DFT results

C2H6N10O2 (P-1), at 3 GPa by GW (G₀W₀@HSE06) => theoretical Eg 5.91 eV